Simulation summary

1. HCOO adsorbed on Ru(10-11): r2SCAN+rVV10//rev-vdW-DF2 (remark: the same calculation in rev-vdW-DF2 missed its lab check) formation energy (against H2O(g), CH4(g) and H2(g)) 0.61 eV
2. dissociative electron attachment to gas-phase SnBrI yielding Br⁻ and SnI: PBE0-D3(BJ)//ωB97X-D3(BJ) (remark: not checked against measurements) thermochemical threshold energy at 0 K 0.04 eV
3. tetragonal germanium dioxide, Liᵢ: r2SCAN with HSE06 band edges (remark: a lower state may be missing) highest stable charge 1 e, lowest stable charge 0.00 e
4. gaseous InMe2(OPh), name: dimethyl(phenoxo)indium: ωB97M-V without VV10//ωB97X-D3(BJ) dipole moment 3.55 D
5. non-crystalline SiO₂ with 4.1 surface OH groups per square nanometer, MoCl5 adsorbed on a full inhibitor layer of tris(dimethylamino)(methyl)silane (bound by SiMe(NMe2)3 + H* → SiC5H15N2* + C2H7N; 1.4 per nm²), 1.45 nm² of surface per supercell: transition-state theory on optB88-vdW//r2SCAN+rVV10 (remark: not checked against measurements; one patch of a glass that a learned potential made; the adsorbed precursor is ionized, so this holds only at about one per cell; the slab has a lower form; with estimated vibrations) Arrhenius activation energy of molecular desorption (400 °C) 0.84 eV, log10 of the rate constant of molecular desorption in s⁻¹ (250 °C) 8.5, log10 of the rate constant of molecular desorption in s⁻¹ (400 °C) 10.3, log10 of the rate constant of molecular desorption in s⁻¹ (550 °C) 11.4
6. antipolar orthorhombic (Pbca) Hf0.5Zr0.5O2 with Gd on 12.5% of the cation sites and Ta on 12.5% of the cation sites, stress-free, one quasi-random Hf12Zr12Gd4Ta4O64 cell: DFT-LDA (remark: not checked against measurements) shortest edge of the pseudocubic cell 4.996 Å, middle edge of the pseudocubic cell 5.046 Å, longest edge of the pseudocubic cell 5.208 Å
7. diamond-cubic Ge [Fd-3m], C on Ge's site next to interstitial H, at the measured lattice, charge -1, C3v symmetry: HSE06 hybrid DFT bond length C-H (at the defect, 64-site cell, one k-point) 1.107 Å
8. FSG (SiOF) with 7 at.% F (modeled as Si₃₆F₈O₆₈), reaction Si-O + NH3 → Si-NH2 + H-O of one molecule with one Si-O bond, lowest value found among bonds of this type: rev-vdW-DF2 on r2SCAN+rVV10 geometries (remark: the same calculation in r2SCAN+rVV10 missed its lab check on reaction energies; the glass is a bond-switching model) reaction energy (from the free gas and the empty glass, negative if favourable) -0.09 eV
9. gas-phase dissociative electron attachment e⁻ + TMDSO → CH3SiHOSiH(CH3)2⁻ + CH3, parent molecule: 1,1,3,3-tetramethyldisiloxane: CCSD(T)//ωB97X-D3(BJ) (remark: not checked against measurements) thermochemical threshold energy at 0 K 2.77 eV
10. theta-alumina, V_Al, charge +2, spin 3/2, on the Al site with 4 O at a mean 1.77 Å, about C1 symmetry, nucleus: O with 3 Al at 1.80 to 1.96 Å, 2.98 Å from the atom with the most spin: HSE06 hybrid DFT (remark: a lower, rearranged state exists; the state is in doubt; the ground state is unsure) principal ¹⁷O hyperfine value (smallest in size) 13.1 MHz, principal ¹⁷O hyperfine value (middle in size) 13.5 MHz, principal ¹⁷O hyperfine value (largest in size) -69.5 MHz, core-polarization part of the isotropic ¹⁷O hyperfine coupling 23.3 MHz
11. fcc cobalt, Ti_Co: RPBE (remark: this method missed its lab check) isotropic principal value of the elastic dipole (positive if it expands the crystal) 4.5 eV
12. bare AlN(0001̄)-2×2 surface with Al adatoms, reaction NH3(g) → NH2* + H* (dissociative adsorption; NH2 goes to the Al adatom and H to the N rest atom) at an adatom and the nearest rest atom (bare Al and bare N), slab model with a 1.00 nm² lateral cell: transition-state theory on RPBE//r2SCAN+rVV10 (remark: r2SCAN+rVV10 missed its lab check on barriers) log10 of the rate constant of crossing the barrier in s⁻¹ (from the adsorbed state, 1100 °C) 10.5, log10 of the rate constant of crossing the barrier in s⁻¹ (from the adsorbed state, 1350 °C) 10.7, log10 of the rate constant of crossing the barrier in s⁻¹ (from the adsorbed state, 1600 °C) 10.8
13. gas-phase DEA pathway of W(CO)₂(N₂) with W(CO)(N₂)⁻ as the ionic fragment and CO as the neutral fragment: ωB97M-V//ωB97X-D3(BJ) (remark: not checked against measurements; spin-contaminated) thermochemical threshold energy at 0 K 0.99 eV
14. Cl-doped 2H-MoSe₂ (P63/mmc) with 2.08% of Se sites substituted (6.7×10²⁰ cm⁻³), bulk layered crystal, periodic array of neutral dopants, at the undoped r2SCAN+rVV10 lattice, site symmetry 3m: r2SCAN+rVV10 (remark: not checked against measurements; the moment in the relaxation may come from a coarse k-mesh) magnetic moment per dopant 0.10 μB
15. electron-impact ion-pair formation of Pt⁺ and S⁻ from gas-phase PtS: PBE0-D3(BJ)//ωB97X-D3(BJ) (remark: not checked against measurements; includes a large, rough spin-orbit shift) thermochemical threshold energy at 0 K 10.94 eV
16. M-phase (P21/c) Hf₀.₅Zr₀.₅O₂ (100) film with 6 layers of metal ions and vacuum on both sides, alternating Hf/Zr layers, 1 × (3 O → 2 N) substitution per face per 27 Å² cell: one-shot HSE06 on r2SCAN+rVV10 orbitals and geometries (remark: not checked against measurements; the k-mesh can miss a band edge) electron affinity (from the bulk band edge, mean of both faces) 1.23 eV